Calculated properties

Task: estimate the DFT-PBEsol result for ScAlN2 [R-3m] (+2% uniaxial strain along [11-20]).
Answer: directionally averaged hole effective mass (harmonic mean) 0.478 m0, strain-induced change in total energy 4.674 meV per atom and uniaxial stress σ (positive in tension) 7.546 GPa

Task: estimate the PET-OMat-S (machine-learned potential) result for GaAl4P5 [R3m].
Answer: Hill-averaged shear modulus GH 48.03 GPa, Hill-averaged Young's modulus 120.2 GPa, single-crystal elastic constant C11 152.8 GPa, single-crystal elastic constant C12 49.18 GPa, single-crystal elastic constant C13 39.43 GPa and single-crystal elastic constant C33 162.8 GPa

Task: estimate the DFT-PBEsol result for ordered CdS0.5Se0.5 [No. 156] (P3m1 ordering, 50% unlike pairs).
Answer: total energy with respect to the P3m1 configuration with 25% unlike-atom pairs 0.466 meV per atom

Q: What does DFT-r2SCAN give for a nanosheet of In6TeSSe4 (+1.6% in-plane uniaxial strain perpendicular to the shortest lattice vector)?
A: The lateral strain ε_lat (in-plane) is -0.425 %.

Task: estimate the AM05 result for ordered In0.6Al0.4As [No. 119].
Answer: directionally averaged hole effective mass (harmonic mean) 0.082 m0

Q: What does DFT-PBE give for ordered NiGe0.25Si0.75 [No. 146] (ε_biax = -1.5% in the (11-20) plane)?
A: The density of states within about 0.2 eV of the Fermi energy is 0.334 states/eV per atom.

Q: What does rVV10 give for Cd3Cu2MgO6 [P4mm]?
A: The enthalpy of formation is -0.99 eV atom⁻¹.

Task: estimate the DFT (LDA) result for CsRbPtCl6 [No. 216] (external pressure of 3 GPa).
Answer: cell volume per atom 22.9 Å3/atom

Task: estimate the LAK result for Pb2Zn2S3Te [P3m1] (remark: doubtful).
Answer: conduction-band effective mass 0.66 m0

Q: What does LDA+SOC give for a nanosheet of TiSSe (-1.2% in-plane uniaxial strain perpendicular to the shortest lattice vector)?
A: The density of states within about 0.2 eV of the Fermi energy is 0.232 states/eV per atom.

Task: estimate the WC result for Sr3TiMoO7 [I4mm] (remark: doubtful: it includes the strain energy of another functional's geometry).
Answer: enthalpy of formation -2.89 eV atom⁻¹

Q: What does PBE+D3(BJ) give for MgZn3S4 [Pmn21] (remark: doubtful: it includes the strain energy of another functional's geometry)?
A: The enthalpy of formation is -1.04 eV atom⁻¹.

Q: What does DFT-PBEsol give for hcp Ni [P63/mmc] (+1.6% uniaxial strain along [1-100], other dimensions held)?
A: The mean nearest-neighbor separation is 2.447 Å, the minimum distance from Ni to its nearest neighbors is 2.447 Å and the longest center-to-vertex distance in the Ni coordination polyhedron is 2.476 Å.

Q: What does DFT-PBEsol give for ordered In0.5Ga0.5N [No. 156]?
A: The unit-cell edge length a is 3.354 Å, the unit-cell parameter c is 16.50 Å, the density is 6.586 g cm⁻³, the mean nearest-neighbor separation is 2.004 Å, the minimum distance from Ga to its nearest neighbors is 1.923 Å and the longest center-to-vertex distance in the Ga coordination polyhedron is 2.024 Å.

Q: What does MEAM (force field) give for delta-titanium nitride ([111] axis strained uniaxially by +0.75%) (remark: without LO-TO splitting)?
A: The highest phonon wavenumber at q = 0 (without LO–TO splitting) is 542 cm⁻¹.

Q: What does PBE0@PBE give for BeCd4Zn3Te8 [No. 6] (ε_biax = +1% in the (100) plane)?
A: The calculated Eg is 2.62 eV.